First-principles data

formula  symmetry  system  functional  result
iron palladium(11-20) slab  P-6m2  4.1-Å-thick slab  MACE-MPA-0 (machine-learned potential)  surface formation energy 1.64 J/m²
Pd<sub>3</sub>CoSi<sub>8</sub>  Pmmm  -  DFT (PBEsol)  E<sub>form</sub> -0.37 eV per atom